Simulation summary

Calculations on neutral Cd on the Mg site (Cd_Mg) (next to 3 S and 1 Se) in Mg₃Cd₃S₂Se₄ (No. 156) (relative to the pure elements, supercell of 36 atoms) with GGA-PBEsol yield a formation energy of 1.46 eV. With PET-OMat-S (machine-learned potential), we obtain for neutral H in an interstitial position (Hᵢ) in La₆SiP₂Se₃ (No. 12) (relative to the pure elements, supercell of 36 atoms) a formation energy of -0.14 eV. With HSE06 hybrid DFT, we obtain for a neutral Ru monovacancy (V_Ru) in CeRu₂P₂ (cerium ruthenium phosphide) (No. 139) (relative to the pure elements, supercell of 25 atoms) (remark: doubtful: it includes the strain energy of another functional's geometry) a formation energy of 2.03 eV. With r2SCAN+SOC, we obtain for a neutral Pt monovacancy (V_Pt) (next to 4 Pt, 4 Ta and 4 Zn) in Ta-Pt-Zn compound TaPt₄Zn₃ (No. 123) (relative to the pure elements, supercell of 32 atoms) a formation energy of 2.55 eV.